DFT results

Task: estimate the r2SCAN result for neutral antisite N on the C sublattice (N_C) in a sheet of CoC4N2H4Cl2 (26-atom cell).
Answer: separation of the outermost nuclei along the surface normal 4.249 Å and max. displacement of host atoms 0.167 Å

Q: What does HISS give for neutral antisite Pt on the Cu sublattice (Pt_Cu) (site 1 of 3) in Cu3Pd4Pt [#51] (32-atom cell)?
A: The density of electronic states g(E) within roughly 0.4 eV on either side of the Fermi level is 0.442 states/eV per atom.

Task: estimate the LDA result for neutral antisite S on the Mg sublattice (S_Mg) in Mg2BaS3 [#71] (30-atom cell, from the pure elements) (remark: doubtful: it includes the strain energy of another functional's geometry).
Answer: defect formation energy 3.95 eV

Q: What does r2SCAN give for a film with its surfaces parallel to the (001) planes of Ir3FeRu (about 10 Å thick (on the ordered crystal's own axes), with Co for the outermost Ir) (remark: doubtful)?
A: The workfunction is 4.71 eV.

Task: estimate the HISS+SOC result for the (110) surface of LiZrRhPb [F-43m] (13.7 Å film).
Answer: calculated min. direct gap 0.293 eV

Q: What does HSE06 give for Co2FeW [#123]?
A: The density of electronic states g(E) within roughly 0.4 eV on either side of the Fermi level is 0.292 states/eV per atom.

Task: estimate the r2SCAN+D3(BJ) result for a nanosheet of ordered Hf0.5Zr0.5SSe [#12] (3 layers).
Answer: calculated min. direct gap 1.067 eV

Task: estimate the r2SCAN result for CdCa2Si [#225].
Answer: lattice parameter a 7.368 Å, crystallographic density Dx 3.664 g/cm3, average nearest-neighbor distance ⟨dNN⟩ 3.191 Å and Cd–neighbour distance averaged over the 8 closest atoms 3.191 Å

Task: estimate the HSE06 result for GaZnAgS3 [#1].
Answer: onset energy of strong light absorption (abs. coeff. 10/μm) 3.805 eV, R(589 nm) 19.21 %, n(589 nm) 2.561, 589 nm extinction coefficient 0.019, n(193 nm) 2.705 and 193 nm extinction coefficient 1.382

Q: What does TM give for W8Ta [#139]?
A: The density of electronic states g(E) within roughly 0.4 eV on either side of the Fermi level is 0.380 states/eV per atom.

Task: estimate the PBEsol result for a (100)-oriented surface of Ni2UP2 [#139] (7.4 Å film).
Answer: average nearest-neighbor distance ⟨dNN⟩ 2.312 Å, film thickness t from the outermost nuclear positions 5.756 Å and minimum nearest-neighbour distance 2.160 Å

Task: estimate the HSE06 result for a (101)-oriented surface of Be2BaN2 [#140] (7.0 Å film).
Answer: surface energy 1.05 J/m^2